bare Rh(111), surface Rh atom (bonded to 9 Rh, and to S of the adsorbate; level with the adsorbate-free surface's top heavy atom) beside reacted SF6 (split into F3S (on Rh) and 3 × F (on Rh)), coverage 1.01 per nm² by r²SCAN ΔSCF on r²SCAN+rVV10 geometries (remark: its lab check passed, but had no case like this; other products may be lower) => BE(Rh 3d5/2) relative to the Fermi edge with single-line experimental calibration 306.71 eV, ΔE_B(Rh 3d5/2) relative to the substrate line -0.51 eV, Rh 3d5/2 core-level shift excluding final-state screening, relative to the same line of the substrate -0.59 eV, core-hole screening contribution to the Rh 3d5/2 BE shift relative to the substrate signal 0.08 eV